Calculated properties

We ran PBEsol+D3(BJ) on GaAlP2 in Cm, #8 (uniaxial [010] strain of +2.4%, laterally clamped) (remark: doubtful) and found that its electron effective mass is 0.33 m_e. We ran PBE on Zn4GeSiO8 in I-4, #82 and found that its electron effective mass is 0.30 m_e. When a two-dimensional (2D) nanosheet of Sn2SSe3 is calculated with r2SCAN (remark: doubtful), the electron effective mass is 0.33 m_e. When InGa3Se4 in P3m1, #156 is calculated with optB86b-vdW, the electron effective mass is 0.09 m_e.